Calculated properties

Br<sub>2</sub>ClRb<sub>3</sub> [P4/mmm] was studied in r²SCAN+rVV10, where its compression modulus equals 21 GPa.

Within HSE06, CaB2C2 [I4/mcm] is found to have a calculated minimum direct energy gap of 1.66 eV.